Computed values

According to rev-vdW-DF2//r²SCAN+rVV10, the reaction O-V(C5H5)* + H2O → O-V(OH)* + CpH (co-reactant's ligand exchange; following O-H* + VCp2 → O-V(C5H5)* + CpH; the grafted V is bonded to one O and one OH of the surface) on α-cristobalite SiO2(101) with 4.9 Q3 silanols (single Si-OH) per nm² (surface supercell of 1.63 nm²) (remark: r2SCAN+rVV10 missed its lab check on barriers; a lower path may exist) has an energy barrier measured from the adsorbed state of 0.99 eV, a TS energy vs. separated reactants of 0.21 eV, a reverse barrier relative to an intermediate state of 0.83 eV and an overall barrier height, largest energy difference between any state and a later, higher one, counting desorption of 1.67 eV.
At the r²SCAN+rVV10//rev-vdW-DF2 level, atomic Br adsorbed on Si-terminated tetragonal MoSi2(112) precovered with 6.5 Br per nm² (1.24 nm² cell) (remark: the same calculation in rev-vdW-DF2 missed its lab check on clean surfaces; the surface itself rearranges; the layer has a lower arrangement that the search missed) shows an E_ads (negative if bound) of -2.80 eV and a change in adsorption energy relative to the clean surface (positive = weaker binding) of 0.56 eV.
According to ωB97M-V/SMD//B3LYP-D4, the aqueous cleavage of the Zr-O bond of Zr(OH)3-OZr(OH)3 (a cluster model of ZrO2) by acid hydrolysis with H3O⁺ (1 further explicit water, etchant at 1 mol/L, hydrolysis) (remark: this method missed its lab check; a structure keeps a stray imaginary mode; includes the metal's uptake of water; the metal may hold too few waters; with so few waters the separated reactants lie too high, so the etchant seems too reactive; forms with a further bridge, which can be much lower, were left out) has an electronic energy of the pre-reaction complex with respect to the separated reactants of -147.8 kJ mol⁻¹.
At the r²SCAN+rVV10 level, one Re atom on free-standing monolayer 1T-HfS2 with one S vacancy in the upper face (where it lands from below) (remark: the spin state depends on the k-mesh) shows a Hirshfeld spin moment of Re of 1.27 Bohr magnetons and a total magnetization of 3 Bohr magnetons.